Calculated properties

* a single H adatom on Pd(111): transition-state theory on RPBE with PBEsol's prefactor (remark: the same calculation in r2SCAN+rVV10 missed its lab check on barriers; the slab's magnetism may be an artefact; only a scale, as the barrier is under 3 kT) per-path rate constant for hopping in the lowest-barrier direction at 400 °C 1.1e+12 s⁻¹
* thermal atomic layer deposition of Ti5Si3 from TiCl4, followed by SiHCl3 and then H2, on the mixed Si/Ti-terminated Ti5Si3(0001) surface, doses: 10 Pa for 2 s then 100 Pa for 10 s then 100 Pa for 10 s, with 5 s purges: a mean-field microkinetic model on rev-vdW-DF2 (worse than guessing on published processes) (remark: this model missed its lab check; some by-products' volatility is assumed; no growth of Ti5Si3, with solid TiCl3 favoured; that may be false, as this functional puts deposition too far uphill) net number of Si atoms deposited per unit area per cycle at 100 °C 0.00 atoms/nm², net number of Ti atoms deposited per unit area per cycle at 100 °C 0.00 atoms/nm²
* anatase titanium dioxide, substitutional Zn impurity at the Ti site (Zn_Ti), charge 0, atom: Ti with 6 O at 1.78 to 2.04 Å, 3.2 Å from the defect: HSE06 ΔSCF on r2SCAN geometries (remark: such values missed their lab check, which had only other elements; metastable, as the same atoms form a lower defect) Ti 2p XPS chemical shift relative to the defect-free host -0.36 eV
* Cu/Ag(111) (single adatom, 1.5% biaxial compression): PBEsol (remark: not checked against measurements) lowest hopping diffusion barrier 0.082 eV
* GeSe2 (amorphous), one H2O molecule, site of lowest insertion energy in one supercell, nearest atom of the unperturbed glass 3.08 Å from its center, tightest contact H–Se 2.54 Å: rev-vdW-DF2 on r2SCAN+rVV10 geometries (remark: not checked against measurements; a learned potential made the glass) E_sol (vs. free gas, < 0 if bound) -0.50 eV
* reaction MoCp(CO)2(NO)* → Mo(CO)2(NO)* + (Cp)* on Mo(110) precovered with 11.4 O per nm², periodic surface cell of 1.75 square nanometres: optB88-vdW//rev-vdW-DF2 (remark: the same calculation in rev-vdW-DF2 missed its lab check on clean surfaces' barriers; the layer has a lower arrangement that the search missed; the layer rearranges into a higher form than its reference, and a lower one may exist; the clean surface's value is doubtful) coverage-induced shift of the transition-state energy from its clean-surface value, both relative to the gas phase 3.51 eV
* amorphous In-Ga-Zn oxide (In:Ga:Zn = 2:3:1), Ga atom (bonded to 5 O; 3.92 Å from the defect) at an O vacancy with one H 2.9 Å away (charge -1; as H on metal; the missing O was bonded to 2 In and 2 Ga; the metals nearest to the vacant site are Zn at 0.9 Å, In at 2.2 Å, In at 2.4 Å, Ga at 2.6 Å and Zn at 3.4 Å): HSE06 on r2SCAN geometries (remark: such values missed their lab check; a learned potential made the glass; metals trap two of the electrons, and in HSE06 such forms are almost never as stable as charge +1) quadrupole interaction constant C_Q of the ⁷¹Ga nucleus 15.7 MHz
* HfZrO4 [Pc], Al on Hf's site next to Y on Hf's site, polar orthorhombic phase, Hf and Zr in alternate (001) planes, charge -1, spin 1/2, about C1 symmetry, nucleus: Hf with 7 O at 2.06 to 2.22 Å, 3.63 Å from the atom with the most spin: r2SCAN on HSE06 geometries (remark: this charge is never the stable one) net unpaired spin inside the atomic Voronoi polyhedron -0.002 electrons
* palladium silicide (Pd2Si) [P-62m], Cr interstitial (Cr_i): r2SCAN (remark: not checked against measurements) solution energy of Cr relative to bulk Cr 1.08 eV
* SiO2 (nitrided) on SiC (4H polytype, (11-20) plane), Si atom (bonded to 1 N at 1.75 Å and 3 C at 1.85 to 1.96 Å; 3.0 Å from the defect's centre; 2.2 Å into the 4H-SiC from the interface) at interstitial H (charge +1; 4.8 Å into the 4H-SiC from the interface) in a stack: r2SCAN ΔSCF on HSE06 geometries (remark: atoms' shifts narrowly missed their lab check; one small model of the interface; the frozen core made Si's shifts 12% too large in test molecules) Si 2p core-level shift relative to the same atom in the defect-free structure 1.11 eV
* free-standing (001) slab of monoclinic (P21/c) Hf0.5Zr0.5O2 with 6 cation layers, Hf and Zr in alternate planes, 2×1 cell, bare, doped with 1 Si for Hf per 53 Å² cell, dopants in the outermost cation layer at the face with the lower vacuum level before doping: PBEsol on r2SCAN+rVV10 geometries (remark: the same calculation in r2SCAN+rVV10 missed its lab check; includes a lasting rearrangement of the host) energy change on moving Si from the middle of the film to this site (negative if favorable) -1.732 eV per Si
* SiH4* → SiH3* + H* on Si-terminated TaSi2(10-12) with 11.8 Si/nm² preadsorbed, periodic surface cell of 1.53 square nanometres: rev-vdW-DF2 (remark: not checked against measurements) reaction energy with each species adsorbed separately -1.09 eV
* beta-gallium oxide [C2/m], Fe–Zn complex (Fe_Ga–Zn_Ga), charge +2, spin 3, on the Ga site with 4 O at a mean 1.84 Å and the Ga site with 6 O at a mean 2.00 Å, about C1 symmetry, nucleus: O with 3 Ga at 1.87 to 2.04 Å, 5.77 Å from the atom with the most spin: HSE06 (remark: the ground state is unsure) ¹⁷O Fermi contact term -10.9 MHz, anisotropic part b of the ¹⁷O hyperfine interaction (A∥ = a_iso + 2b) -8.21 MHz, net unpaired spin inside the atomic Voronoi polyhedron 0.292 electrons, s contribution to the site's PAW-sphere spin magnetisation 0.010 electrons, p contribution to the site's PAW-sphere spin magnetisation 0.255 electrons
* a free-standing (100) film of 6 cation layers cut from antipolar orthorhombic (Pbca) HfO2, indexed on a 10.0 × 5.2 × 5.0 Å cell, with 1 HF taken up on each face per 26 Å² cell: r2SCAN+rVV10 (remark: not checked against measurements; the bare film is only metastable) binding energy per adsorbed HF relative to the pristine film (negative for favorable binding) -2.591 eV
* α-Ga2O3 (R-3c) doped with F on 1.04% of the O sites (6.5×10²⁰ cm⁻³), without spin-orbit coupling, periodic arrangement of neutral dopant atoms, undoped bulk r2SCAN cell dimensions: r2SCAN (remark: the same calculation in HSE06 missed its lab check) m*_opt (undoped host, rigid bands, same electron concentration) 0.374 m₀, unscreened free-carrier plasma energy from rigid filling of the undoped host's conduction bands to the same electron concentration 1.55 eV
* diamond cubic silicon, Ga–Cr complex (Ga_Si–Cr_i), lowest-energy configuration for each charge state: DD-r2SCAN lowest principal value of the elastic dipole tensor for q = +1, E_F = E_VBM (positive = expansive) 3.8 eV, intermediate principal double-force moment of the defect (elastic dipole, positive = expansive), charge +1, Fermi level at the top of the valence band 6.4 eV, maximum eigenvalue of the elastic dipole tensor P_ij for q = +1 and E_F = E_VBM (positive = expansive) 9.1 eV
* Sb_3 adsorbed on C54-phase TiSi2(001), clean surface, lowest-energy configuration found, surface reaction allowed: RPBE (remark: the same calculation in r2SCAN+rVV10 missed its lab check; it reacts with the surface, and a lower structure may well be missing; the thin slab distorts; the surface is metastable, as it has a lower form) energy gain per atom on clustering of isolated adatoms (positive if clustering is favorable) -0.32 eV, average binding energy per atom of the supported cluster, free-atom reference (positive = bound) 3.09 eV
* wurtzite gallium nitride, F–In complex (F_N–In_Ga), charge +2, Cs symmetry, atom: the defect's F, with 3 Ga and 1 In as neighbours: HSE06 at r2SCAN's lattice highest local vibrational mode (LVM) frequency with only this atom allowed to move (72-site supercell, single-k-point sampling) 295 cm-1
* cobalt monosilicide (CoSi) [P2_13], He bound to the Co vacancy, helium with 7 Si and 6 Co in its coordination shell: r2SCAN lowest of the three local vibrational mode energies of He (host atoms fixed) 81 meV, He LVM energy (middle of 3 modes, fixed host) 81 meV, highest vibrational mode energy ħω of He (host atoms fixed) 88 meV
* Al_Ga defect near the interface between amorphous Al2O3 and the amorphous InGaZnO4 beneath it, 1.1 Å into the amorphous InGaZnO4 from interface 1, at a site bonded to 4 O, Fermi level at the VBM of amorphous InGaZnO4, against fcc Al and α-Ga: HISS (remark: one site in one model; a hybrid's energy for a metal is a doubtful reference; not checked against measurements) formation energy (q = +1) -4.40 eV, formation energy (q = 0) -2.85 eV
* a-In–Ga–Zn–O with cation ratio In:Ga:Zn = 4:1:1, In atom (bonded to 6 O; 3.95 Å from the defect) at an O vacancy (charge 0; the missing O was bonded to 3 In; nearest metals In at 1.5 Å, In at 2.3 Å, In at 2.8 Å, In at 3.8 Å and In at 3.9 Å): HSE06 on r2SCAN geometries (remark: such values missed their lab check, which had only other elements; a learned potential made the glass; includes a lasting rearrangement of the glass) C_Q(¹¹⁵In) -102 MHz
* alpha-quartz GeO2 [P3121], vacancy of O, net spin 0 μB at charge +2 and 1 μB at charge +1: DD-r2SCAN (remark: one charge is never the lowest (negative U); one vibration describes it poorly; an unsure charge correction; from an extrapolated curve; such barriers missed their lab check, and real ones can be far lower) Marcus barrier for electron capture in charge state +2 0.00 eV, Marcus barrier for hole capture in charge state +1 0.05 eV
* Pca2₁ Hf0.5Zr0.5O2 with 6.25% Sc on cation sites and 3.12% H on anion sites, fully relaxed Hf15Zr15Sc2O62H2 supercell, one special quasi-random structure: r2SCAN+rVV10 mean atomic charge of Sc from Bader analysis 2.11 e, mean atomic charge of Hf from Bader analysis 2.72 e, mean atomic charge of Zr from Bader analysis 2.69 e, mean atomic charge of O from Bader analysis -1.36 e, mean atomic charge of H from Bader analysis -0.65 e
* surface reaction CH2CHC* → CHCHC* + H* over η2-CuAl(001) (Al/Cu termination, b < c < a setting): rev-vdW-DF2 transition-state C–H bond length for the bond being broken 1.67 Å, magnitude of the TS imaginary frequency with the slab atoms held fixed 1031 cm-1, net adsorbate charge at the transition state from Bader analysis -2.22 e, ZPE correction to E_a,fwd -0.17 eV
* monoclinic zirconia, Cl–Sr complex (Cl_O–Sr_Zr), charge -2, spin 1/2, on the O site with 3 Zr at a mean 2.09 Å, about C1 symmetry, nucleus: Zr with 6 O at 2.03 to 2.30 Å and 1 Cl at 2.49 Å, with the most spin: DD-PBE0 on HSE06 geometries net unpaired spin inside the atomic Voronoi polyhedron 0.388 electrons
* the reaction Ru(hfac)2(CO)2* → Ru(hfac)2(CO)* + CO* on Ru(0001) precovered with 15.7 Zn per nm², 1.59 nm² cell, hfac: hexafluoroacetylacetonate: harmonic transition-state theory on optB88-vdW//rev-vdW-DF2 (remark: the same calculation in rev-vdW-DF2 missed its lab check on clean surfaces' barriers; may be too fast, as any rise to the separated fragments isn't counted) log10 of the forward rate coefficient in s⁻¹ at 200 °C -3.8, log10 of the forward rate coefficient in s⁻¹ at 300 °C -0.9, log10 of the forward rate coefficient in s⁻¹ at 400 °C 1.2, log10 of the reactive sticking coefficient at 300 °C -14.0
* chemisorbed H atom on cyclopentadienyl-modified Ir(111) (1.2 ligands/nm²), periodic surface cell of 1.61 square nanometres: optB88-vdW//rev-vdW-DF2 (remark: the same calculation in rev-vdW-DF2 missed its lab check on clean surfaces) energy of formation from H2(g) -0.45 eV
* α-alumina, substitutional Ir impurity at the Al site (Ir_Al), charge -1, spin 1/2, about C1 symmetry, nucleus: Al with 6 O at 1.82 to 2.03 Å, 2.75 Å from the atom with the most spin: r2SCAN on HSE06 geometries ²⁷Al C_Q -2.03 MHz, net unpaired spin inside the atomic Voronoi polyhedron 0.000 electrons
* a-In–Ga–Zn–O with cation ratio In:Ga:Zn = 2:1:3, O atom (bonded to 1 In and 3 Zn at 1.98 to 2.14 Å), pristine, quenched model 6: HSE06 on r2SCAN geometries (remark: such values missed their lab check; a learned potential made the glass) ¹⁷O quadrupolar coupling constant C_Q 2.36 MHz
* amorphous In-Ga-Zn oxide (In:Ga:Zn = 1:4:1), Ga atom (bonded to 4 O; 3.68 Å from the defect) at an O vacancy holding two H (charge 0; as two H on metals; the missing O was bonded to 3 Ga; nearest metals Ga at 2.1 Å, Ga at 2.3 Å, Ga at 2.9 Å, Zn at 3.0 Å and Ga at 3.2 Å): LAK on r2SCAN geometries (remark: such values missed their lab check; a learned potential made the glass; includes a lasting rearrangement of the glass) quadrupole interaction constant C_Q of the ⁷¹Ga nucleus -13.5 MHz
* CaMgSi2O6 (amorphous), reaction Ca-O + NH3 → Ca-NH2 + H-O of one molecule with one Ca-O bond, one representative 2.36 Å Ca–O bond, attacked Ca bonded to 6 O, leaving O bonded to 1 Si, 1 Mg and 1 Ca at 104° and 129° to the bond: transition-state theory on r2SCAN+rVV10 (remark: not checked against measurements; a learned potential made the glass; other bonds change too; the search is unsure in glasses with a metal; the attacked bond doesn't fully break; no tunnelling or back reaction) log₁₀ k_eff (effective rate per bond in s⁻¹, equilibrium with 1 bar gas, 400 °C) -10.3, log₁₀ k_eff (effective rate per bond in s⁻¹, equilibrium with 1 bar gas, 900 °C) -3.9
* single Co adatom on Cu(100) with 0.25 ML Zn substituted into the top layer: r2SCAN+rVV10 (remark: not checked against measurements; the added element's arrangement is assumed) lowest hopping diffusion barrier 0.662 eV, exchange-mechanism migration barrier of the adatom at the surface 0.789 eV